First-principles data

Crystal & Space group & System & Method & Result \\
\hline
tetragonal VZr₅Sb₂ & #140 & - & DFT-r2SCAN & density 7.16 g/cm3; decomposition energy (negative if stable) 6 meV atom⁻¹; cohesive energy of the solid 5.34 eV atom⁻¹; Fermi-level density of states 0.86 per eV per atom \\
MgGeSb2 & I-42d & (114) surface & r2SCAN+rVV10 & γ_surf 0.65 J/m2 \\
trigonal Ti₂CaN₃ & #164 & - & revTPSS & formation energy -1.59 eV atom⁻¹ \\
hexagonal Ta₂MgN₃ & #193 & (112̄0) slab & DFT-r2SCAN & H adsorption energy (r2SCAN) -1.17 eV \\
cubic ordered InAs₀.₂₅P₀.₇₅ & #215 & - & DFT-HSE06 & theoretical min. direct gap 1.15 eV; theoretical E_g (with SOC) 1.09 eV \\
B2 RhY & #221 & dilute Tl solute & DFT-r2SCAN & Y-site substitutional solution enthalpy of Tl 0.17 eV; enthalpy of solution of Tl substituting for Y at the solubility limit 0.31 eV; change in supercell volume on replacing one yttrium atom with thallium -6.5 Å³; solute–vacancy binding energy of Tl substituting for Y 0.24 eV \\
orthorhombic AlNiNb & #38 & (1 0 0) slab & DFT-r2SCAN & γ_surf 2.21 J/m2 \\
trigonal GaMgAg₃La₁₂Ge₃S₂₈ & #143 & non-spin-polarized & r2SCANh & theoretical min. direct gap 2.77 eV; density 4.79 g/cm3 \\
orthorhombic Na₂SiN₂ & #72 & - & DFT-r2SCAN & atomic volume 12.3 Å3/atom \\
rhombohedral Al₃Y₂Si & #166 & (112̄3) slab & DFT-r2SCAN & γ_surf 1.34 J/m2 \\
tetragonal SnMn₃Li₂₄Cl₃₂ & #139 & - & r2SCAN+U & bulk modulus 30 GPa \\
orthorhombic ZnYCsTe₃ & #63 & neutral Zn monovacancy, in the zinc-rich limit & r2SCAN+rVV10 & energy of formation 2.63 eV \\